Crystal	Theory	Elongation of the equilibrium crystal shape	Flatness of the crystal's equilibrium form	Average surface energy γ_avg of the Wulff particle [J/m²]	5 nm particle formation energy [eV per atom]	Sphericity of the equilibrium crystal shape
cubic Na3SbSe4	r2SCAN+rVV10	1	1	0.333	-0.807	0.94